DFT results

Task: estimate the r²SCAN+U result for La2ZnNiO6 in P21/c.
Answer: crystallographic density D_x 7.18 g/cc and energy above the lowest-energy combination of other phases 2 meV per atom